Au5Ag4 (I4/mmm); HSE12s; theoretical bandgap energy 0.00 eV
NdCo2B2 (I4/mmm); DFT-PBEsol; ΔH_f -0.52 eV per atom